With DD-RSH-CAM, we obtain for Al3BN4 (space group P-43m) (+0.5% biaxial strain in the (110) plane) a theoretical smallest direct gap of 5.494 eV.

With MS0, we obtain for HfYLa2 (space group Pmmm, No. 47) a density of states within about 0.2 eV of the Fermi level of 1.156 states/eV per atom and a mean Fermi velocity of 3.269 10⁵ m/s.

Calculations on IrKRb2O6 (space group Fm-3m, No. 225) with GW (G0W0 from r2SCAN) yield a theoretical smallest direct gap of 2.046 eV and a median energy of the optical transitions of 3.611 eV.

With OFR2, we obtain for Al2B (space group P-3m1, No. 164) a formation energy of 0.03 eV/atom.

Calculations on Al3BP3As (space group Pmm2) with GFN1-xTB (tight binding) yield a volume of 18.9 Å³/atom.

With GGA-PBEsol, we obtain for ordered Mg0.25Cd0.75Se (space group P-43m, No. 215) (remark: doubtful) a mean electronic relative permittivity of 6.861 and a long-wavelength refractive index (mean over directions) of 2.619.

With GGA-PBEsol, we obtain for Ti2N2O (space group Fmmm) (remark: doubtful: it relaxed to a cell whose proportions differ from the given one's by over 8%) a highest zone-centre vibration of the computed cell of 859.6 cm⁻¹.

With GGA-PBEsol, we obtain for ordered Rb0.5Li0.5O3 (space group C2/m, No. 12) a density of states within about 0.2 eV of the Fermi level of 1.346 states/eV per atom.

Calculations on Ge4Sn3C (space group Pm, No. 6) with MACE-MPA-0 (machine-learned potential) yield a formation energy of 0.28 eV/atom.

Calculations on W3V2Zr2 (space group R-3m, No. 166) with SevenNet-0 (machine-learned potential) yield a bulk modulus of 194 GPa.

Calculations on PdRuNb (space group P63/mmc, No. 194) with MACE-MPA-0 (machine-learned potential) yield a volume of 15.3 Å³/atom.

With GGA-PBEsol, we obtain for Ga2ScLa2 (space group Immm, No. 71) a resistivity at 300 K of 78.5 μΩ cm.

Calculations on Ag2PbBr4 (space group C2/m) with DFT-LDA yield a theoretical smallest direct gap of 2.322 eV.

With PET-OMat-S+D3(BJ) (machine-learned potential), we obtain for ordered Hg0.25Mg0.75Se0.75Te0.25 (space group P3m1, No. 156) ((11-20)-plane biaxial strain: +1.2%) a volume of 28.4 Å³/atom.

Calculations on SnHfSe2Te2 (space group P3m1, No. 156) with PET-OMAD-S (machine-learned potential) (remark: doubtful: it includes the strain energy of another functional's geometry) yield a formation energy of -0.62 eV/atom.

Calculations on SiO2 (space group Ibam, No. 72) with GGA-PBEsol yield a lowest optical phonon at the zone centre (negative if imaginary) of -41.18 cm⁻¹.